At the ωB97X-D3(BJ) level, gaseous V(NtBu)Cl3 (name: (tert-butylimido)trichlorovanadium) shows a V-N internuclear distance of 1.568 Å, a centre-to-ligand V–Cl distance of 2.153 Å, a θ(Cl–V–Cl) of 113 ° and a θ(Cl–V–N) of 106 °.